Computed values

We ran r2SCAN+rVV10//rev-vdW-DF2 on Co(Me-amd)2 adsorbed on Co/Si-terminated CoSi(100) precovered with 5.1 CH3 per nm² (1.56 nm² cell, Me-amd: N,N'-dimethylacetamidinate) (remark: the same calculation in rev-vdW-DF2 missed its lab check on clean surfaces; the energy of spin polarization is rev-vdW-DF2's; the slab's lower magnetic state isn't used; may be bound too weakly, as this method favours another spin) and found that its adsorption energy (negative values indicate binding) is -2.89 eV and its change in E_ads with respect to the pristine surface (positive = less strongly bound) is 2.09 eV.